DFT results

Task: estimate the r2SCAN on r2SCAN+rVV10 geometries result for a surface Ti atom (bonded to 5 O, and to O of the adsorbate; 1.6 Å below the adsorbate-free surface's top heavy atom) beside the adsorbed product of the step O-Ti(C5Me5)(OMe)2* + H2O → O-Ti(C5Me5)(OH)(OMe)* + MeOH (earlier: Ti(C5Me5)(OMe)3 binds at O-H and loses OMe as MeOH) on OH-terminated anatase TiO<sub>2</sub>(001) (4.7 terminal OH nm⁻²) (coverage 0.78 × 10¹⁴ cm⁻²) (remark: the real surface's full reconstruction is left out; the product may have lower forms).
Answer: Ti Bader charge (ground state) 2.35 e